Within PBEsol, BeCo$_{7}$Si$_{3}$ (space group R3m, No. 160) is found to have a shear modulus of elasticity of 107 GPa and a tensile modulus of 280 GPa.

Ba3Ti4O9 (space group C2) was studied in r²SCAN+U, where its shear modulus of elasticity equals 61 GPa and its tensile modulus equals 158 GPa.

Sn$_{3}$Co$_{2}$Te$_{3}$ (space group R-3, No. 148) was studied in r2SCAN, where its shear modulus of elasticity equals 56 GPa and its tensile modulus equals 136 GPa.

Within r2SCAN, AlTe$_{2}$I (space group I2$_{1}$2$_{1}$2$_{1}$, No. 24) is found to have a shear modulus of elasticity of 7 GPa and a tensile modulus of 16 GPa.